DFT results

Calculations on H_i near the SiO2/Si(001) interface in model 3 (5.6 Å into the amorphous SiO2 from interface 1, bonded to 1 O at charge +1, bonded to 1 Si at charge -1) with HISS (remark: one site in one model; its depth differs with its charge; the same calculation in HSE06 missed its lab check) yield a Fermi energy relative to the Si VBM at which charge states +1 and -1 are equally stable of 1.23 eV.